Simulation summary

compound  space group  case  theory  electron mobility parallel to the electric field (Monte Carlo) [cm² V⁻¹ s⁻¹]
BeGeAs2  I-42d  bands: hse06, direction: fastest, kelvin: 300, field: 100, length: 50  ensemble Monte Carlo (on r2SCAN's valleys corrected by HSE06)  680